We ran r²SCAN on palladium in an interstitial position in Y2HfN3 (space group Immm) and found that its change in cell volume induced by one extra palladium atom is 27.1 Å^3 and its M_tot(host cell + one Pd atom) − M_tot(host cell) is 0.00 μ_B. We ran r²SCAN on interstitial Pd in YAl3N4 (space group Cm) and found that its change in cell volume induced by one extra palladium atom is 24.7 Å^3 and its M_tot(host cell + one Pd atom) − M_tot(host cell) is 0.00 μ_B.